Q: What does rigid-ion Morse (force field) give for monoclinic ordered Sn0.75Si0.25O2 in C2?
A: The lowest zone-center optical phonon frequency (negative if imaginary) is 72.93 cm⁻¹.

Q: What does PET-OMat-S (machine-learned potential) give for hexagonal TiCo6Ge3Si3 in P6mm?
A: The lowest zone-center optical phonon frequency (negative if imaginary) is -89.64 cm⁻¹.

Q: What does rev-vdW-DF2 give for cubic CdF2 (in the unit cell of CaF2)?
A: The lowest zone-center optical phonon frequency (negative if imaginary) is 186.5 cm⁻¹.

Task: estimate the DFT-LDA result for trigonal Ga2CS in P3m1.
Answer: lowest zone-center optical phonon frequency (negative if imaginary) 99.99 cm⁻¹

Task: estimate the PET-OMat-S (machine-learned potential) result for potarite (PdHg) ((001) plane strained biaxially by +4.5%).
Answer: lowest zone-center optical phonon frequency (negative if imaginary) 121.7 cm⁻¹

Task: estimate the rev-vdW-DF2 result for hexagonal BAs in P63/mmc ((0001) plane strained biaxially by -1.5%).
Answer: lowest zone-center optical phonon frequency (negative if imaginary) 24.92 cm⁻¹

Task: estimate the GGA-PBE result for MgSnN2 in R3m.
Answer: lowest zone-center optical phonon frequency (negative if imaginary) 122.7 cm⁻¹

Q: What does GGA-PBE give for trigonal ordered In0.5Ga0.5Sb in P3m1?
A: The lowest zone-center optical phonon frequency (negative if imaginary) is 33.27 cm⁻¹.

Task: estimate the MACE-MPA-0 (machine-learned potential) result for tetragonal Ba3ZrSn2O9 in P4/mmm.
Answer: lowest zone-center optical phonon frequency (negative if imaginary) 69.01 cm⁻¹

Task: estimate the GGA-PBEsol result for GeSe2 in I-42d.
Answer: lowest zone-center optical phonon frequency (negative if imaginary) 42.05 cm⁻¹

Task: estimate the SevenNet-0 (machine-learned potential) result for rhombohedral LaDyAl2O6 in R32.
Answer: lowest zone-center optical phonon frequency (negative if imaginary) -95.76 cm⁻¹

Task: estimate the PBE+D3(BJ) result for trigonal HfSSe in P3m1 ((0001) biaxial strain, ε∥ = +1%, ε⊥ = 0).
Answer: lowest zone-center optical phonon frequency (negative if imaginary) 107.5 cm⁻¹